First-principles data

Q: What does mBEEF give for a S-for-O substitution in double perovskite strontium aluminum tantalate (Fm-3m) (16.7% S doping)?
A: The calculated widest gap near the Fermi level is 3.878 eV and the calculated gap between filled and empty levels is 3.878 eV.

Task: estimate the DFT (r2SCAN) result for neutral H at an interstitial site in CoLa₂O₆Pt (P2₁/c) (40 atoms per supercell).
Answer: calculated widest gap near the Fermi level 0.265 eV and calculated gap between filled and empty levels 0.265 eV

Q: What does DFT (LDA) give for neutral Cu at an interstitial site in Cs₂NaO₄V (P2₁/m) (32 atoms per supercell)?
A: The calculated widest gap near the Fermi level is 3.027 eV and the calculated gap between filled and empty levels is 0.026 eV.

Q: What does mBJ give for Hf substituting for Lu in NaLuRuH6 (F-43m) (1 in 4) (remark: doubtful: the moment doesn't fit the electron count, so bands are partly filled on this k-mesh)?
A: The calculated widest gap near the Fermi level is 3.026 eV and the calculated gap between filled and empty levels is 0.000 eV.